Calculated properties

1. Sn2Si3Ge5 (space group I-4m2), -2.4% uniaxial strain along [110]: PBEsol lattice constant a 4.037 Å, lattice constant c 29.05 Å, density 4.805 g/cm³, mean distance to the nearest neighbour 2.454 Å, shortest distance from Sn to its first shell of neighbours 2.591 Å, longest distance from Sn to its first shell of neighbours 2.591 Å
2. Zn2CdMg2Te5 (space group Imm2), +0.75% biaxial strain in the (010) plane: r2SCAN lattice constant a 4.502 Å, lattice constant b 4.446 Å, lattice constant c 32.16 Å, density 4.796 g/cm³, mean distance to the nearest neighbour 2.738 Å, shortest distance from Te to its first shell of neighbours 2.678 Å